Calculated properties

HfO8Ti2V (space group Cm), biaxially strained by +3% in the (001) plane
functional: PBE+U
magnetization M: 0.08 μB/atom